* monoclinic Pb3Te2I2 (C2/m, monoclinic): HSE calculated direct gap E_g^dir 1.69 eV, calculated E_g (with SOC) 0.77 eV, calculated spin-orbit-corrected direct band-gap energy 0.83 eV